First-principles data

## Ca4Au3 [R-3m]
r²SCAN results
permittivity at 633 nm (ε1): -11
permittivity at 633 nm (ε2): 5.9

## Ni2AsSe3 [P-3m1]
r²SCAN+rVV10 results
permittivity at 633 nm (ε1): -6.8
permittivity at 633 nm (ε2): 23

## Ba2Au3Ga4Sn [P-4m2]
r²SCAN results
permittivity at 633 nm (ε1): -5.7
permittivity at 633 nm (ε2): 19

## La8NiAl2 [C2/m]
r²SCAN results
permittivity at 633 nm (ε1): -6.6
permittivity at 633 nm (ε2): 27

## ZrWIr6 [P-6m2]
r²SCAN results
permittivity at 633 nm (ε1): 13
permittivity at 633 nm (ε2): 34

## TaNb2Sn [P4/mmm]
r²SCAN results
permittivity at 633 nm (ε1): 4.0
permittivity at 633 nm (ε2): 25

## Pd14AgSn [P4/mmm]
r²SCAN results
permittivity at 633 nm (ε1): -13
permittivity at 633 nm (ε2): 18

## YGeSe [I4/mmm]
r²SCAN results
permittivity at 633 nm (ε1): -0.83
permittivity at 633 nm (ε2): 5.1

## Sc5Se4S [Immm]
r²SCAN results
permittivity at 633 nm (ε1): -4.4
permittivity at 633 nm (ε2): 3.0

## ScTlPo2 [R-3m]
r²SCAN+rVV10 results
permittivity at 633 nm (ε1): 18
permittivity at 633 nm (ε2): 8.9

## Ca2Zn3Al4Sn [P-4m2]
r²SCAN results
permittivity at 633 nm (ε1): 8.8
permittivity at 633 nm (ε2): 34

## La4GaTeS2 [P2/m]
r²SCAN+rVV10 results
permittivity at 633 nm (ε1): -0.12
permittivity at 633 nm (ε2): 7.2

## LaIrCuGe2 [I-4m2]
r²SCAN results
permittivity at 633 nm (ε1): 3.3
permittivity at 633 nm (ε2): 13

## Y3Zn2Ga9 [Immm]
r²SCAN results
permittivity at 633 nm (ε1): -3.7
permittivity at 633 nm (ε2): 29

## Sr3Ru4Ge4 [I-43m]
r²SCAN results
permittivity at 633 nm (ε1): 3.0
permittivity at 633 nm (ε2): 12

## LaScAl2 [P4/mmm]
r²SCAN results
permittivity at 633 nm (ε1): -4.7
permittivity at 633 nm (ε2): 27

## Sc3Ag2Al7 [R-3m]
r²SCAN results
permittivity at 633 nm (ε1): 2.5
permittivity at 633 nm (ε2): 28

## Ca4Pt7Ge6 [Im-3m]
r²SCAN results
permittivity at 633 nm (ε1): 0.89
permittivity at 633 nm (ε2): 21

## Ti6Zn5Al [Cmmm]
r²SCAN results
permittivity at 633 nm (ε1): -1.1
permittivity at 633 nm (ε2): 23

## La2PtGa5 [Cmcm]
r²SCAN results
permittivity at 633 nm (ε1): 1.4
permittivity at 633 nm (ε2): 29

## WFe4Ni [F-43m]
r²SCAN results
permittivity at 633 nm (ε1): -3.7
permittivity at 633 nm (ε2): 29

## BaPdAuIn [R3m]
r²SCAN results
permittivity at 633 nm (ε1): -6.4
permittivity at 633 nm (ε2): 7.1

## ZrPdCuAl [F-43m]
r²SCAN results
permittivity at 633 nm (ε1): -1.1
permittivity at 633 nm (ε2): 13

## La3Au8In3 [Immm]
r²SCAN results
permittivity at 633 nm (ε1): -11
permittivity at 633 nm (ε2): 16

## Sc4AgAl3 [I4/mmm]
r²SCAN results
permittivity at 633 nm (ε1): -2.7
permittivity at 633 nm (ε2): 22

## ordered Mg7In0.5Al0.5 [P4/mmm]
r²SCAN results
permittivity at 633 nm (ε1): -32
permittivity at 633 nm (ε2): 12

## LiSnS2 [R-3m]
r²SCAN results
permittivity at 633 nm (ε1): 7.5
permittivity at 633 nm (ε2): 0.22

## ZnAlB [P3m1]
r²SCAN results
permittivity at 633 nm (ε1): -20
permittivity at 633 nm (ε2): 35

## Ti4MnCo5 [P4/mmm]
r²SCAN results
permittivity at 633 nm (ε1): 15
permittivity at 633 nm (ε2): 21

## BaCuSb2 [P4/nmm]
r²SCAN+rVV10 results
permittivity at 633 nm (ε1): 1.8
permittivity at 633 nm (ε2): 3.5

## NbPd4Ge [C2/c]
r²SCAN results
permittivity at 633 nm (ε1): 5.3
permittivity at 633 nm (ε2): 26

## Ba2SrCaAu [P4/mmm]
r²SCAN results
permittivity at 633 nm (ε1): -7.4
permittivity at 633 nm (ε2): 5.5